r2SCAN meta-GGA gives CaRu2O6 (P-31m) a V/N of 12.5 Å³ per atom. DFT-LDA gives Ge$_{2}$Bi$_{2}$Se$_{5}$ (Cm, #8) a V/N of 25.9 Å³ per atom. r2SCAN meta-GGA gives Rb$_{2}$YScS$_{4}$ (P$\bar{3}$m1, #164) a V/N of 25.9 Å³ per atom. MACE-MPA-0 (machine-learned potential) gives Ba$_{2}$Ga$_{2}$O$_{5}$ (C2/m, #12) a V/N of 15.7 Å³ per atom.